{"compound": "cyclo[C(C(CH2)(CH3))CHCHC(CH3)CHCH](ads) + O(ads) → cyclo[C(C(CH2)2)CHCHC(CH3)CHCH](ads) + OH(ads) on Ru(10-15)", "method": "rev-vdW-DF2", "remark": "not checked against measurements", "reaction energy for separately adsorbed reactants and products [eV]": 0.03}
{"compound": "clean Mo(110)", "system": "reaction Hhfac → C5HF6O2* + H* (by C-H scission; Hhfac = hexafluoroacetylacetone (enol)), 1.12 nm² cell", "method": "RPBE//r2SCAN+rVV10", "remark": "not checked against measurements", "reaction energy to the adsorbed products relative to the separated reactants (annealed surface) [eV]": -1.41}
{"compound": "the reaction SiH2OC(CH3)(CHC(CH3)(O))* → SiHOC(CH3)(CHC(CH3)(O))* + H* on Cu(111)", "method": "optB88-vdW//rev-vdW-DF2", "remark": "not checked against measurements", "reaction energy for separately adsorbed reactants and products [eV]": 0.15}
{"compound": "AlH2(Me-amd)* decomposition to AlH2* and Me-amd* on Ir(111)", "system": "Me-amd: N,N'-dimethylacetamidinate", "method": "r2SCAN+rVV10//rev-vdW-DF2", "remark": "this method puts whole depositions too far uphill; a bond is so stretched that an adsorbate may be little more than its pieces", "reaction energy for separately adsorbed reactants and products [eV]": 0.41}
{"compound": "a-SiO2 slab with 4.1 surface OH per nm²", "system": "reaction O-H* + SiMe2(nBu)(NMe2) → O-SiMe2(nBu)* + HNMe2 (SiMe2(nBu)(NMe2) = butyl(dimethylamino)dimethylsilane), 1.45 nm² cell", "method": "r2SCAN+rVV10", "remark": "not checked against measurements; one patch of a glass that a learned potential made; the gaseous product is hardly bound there; the slab has a lower form", "reaction energy from the separated reactants to the adsorbed products [eV]": -1.29}
{"compound": "the reaction CH3CH(CH)NCHCH* → CH3C(CH)NCHCH* + H* on Ni/Si-terminated NiSi(010) (axes b < a < c)", "method": "optB88-vdW//rev-vdW-DF2", "remark": "not checked against measurements", "reaction energy for separately adsorbed reactants and products [eV]": -0.24}
{"compound": "decomposition of surface-bound BBr3 to surface-bound BBr2 and bromine adatom on W(110)", "method": "r2SCAN+rVV10//rev-vdW-DF2", "remark": "not checked against measurements", "reaction energy for separately adsorbed reactants and products [eV]": -3.18}
{"compound": "Rh(CH3)(PF3)2* + H* → Rh(PF3)2* + CH4* step on the (110) surface of RhAl with mixed Al/Rh termination", "method": "RPBE//rev-vdW-DF2", "remark": "this method puts whole depositions too far uphill", "reaction energy for separately adsorbed reactants and products [eV]": -1.16}